Within TASK, Sn_Zn point defect close to the interface of amorphous Al2O3 on amorphous InGaZn4O7 (z = 0.3 Å into a-Al2O3 (z = 0 at interface 2), bonding neighbors: 3 O) (remark: one site in one model; shallow levels aren't counted) is found to have a stable charge with the Fermi level at the VBM of amorphous InGaZn4O7 of 2 e and a stable charge with the Fermi level at the CBM of amorphous InGaZn4O7 of 0.00 e.
N on O's site near the interface of amorphous HfO2 on amorphous InGaZn4O7 (4.0 Å into the amorphous InGaZn4O7 from interface 2, at a site bonded to 1 Ga + 2 Zn) was studied in TASK (remark: one site in one model; shallow levels aren't counted; includes a wider rearrangement of the stack; a more oxidized form may be more stable), where its stable charge with the Fermi level at the VBM of amorphous InGaZn4O7 equals 5 e and its stable charge with the Fermi level at the CBM of amorphous InGaZn4O7 equals -1 e.